Computed values

We ran r2SCAN shifted to the HSE06 gap on CsKCrO4 (space group P2_1/m, no. 11) and found that its onset of direct absorption at 1 per μm is 4.68 eV, its calculated onset above band gap is 0.02 eV, its onset of direct absorption at 10 per μm is 4.75 eV, its direct absorption at 589 nm is 0.00 per μm and its efficiency of an ideal solar cell 0.5 μm thick by direct absorption is 0.0 %.
We ran DFT (r2SCAN) on ScIrAu2 (space group P4/mmm, no. 123) and found that its resistivity times mean free path along worst axis is 55.9 ×10⁻¹⁶ Ω m².